Computed values

Q: What does transition-state theory on HSE06-D3(BJ)//r2SCAN+rVV10 give for the reaction O-W(NtBu)2(NMe2)* + H2S → O-W(NtBu)2(SH)* + HNMe2 (co-reactant's ligand exchange; following O-H* + W(NtBu)2(NMe2)2 → O-W(NtBu)2(NMe2)* + HNMe2; the grafted W is bonded to one O of the surface) on hydroxylated α-cristobalite SiO₂(101) (single silanols, 4.9 OH/nm²) (1.63 nm² cell) (remark: r2SCAN+rVV10 missed its lab check on barriers; a lower path may exist)?
A: The base-10 logarithm of the forward reaction rate (s⁻¹ per vacant site) for the gaseous reactant at 1 Torr and 100 °C is -6.0, the base-10 logarithm of the forward reaction rate (s⁻¹ per vacant site) for the gaseous reactant at 1 Torr and 200 °C is -4.2, the base-10 logarithm of the forward reaction rate (s⁻¹ per vacant site) for the gaseous reactant at 1 Torr and 300 °C is -3.0, the base-10 logarithm of the forward reaction rate (s⁻¹ per vacant site) for the gaseous reactant at 1 Torr and 400 °C is -2.1, the lg(k/s⁻¹) for passage over the barrier from the adsorbed state at 100 °C is -2.4 and the lg(k/s⁻¹) for passage over the barrier from the adsorbed state at 200 °C is 0.7.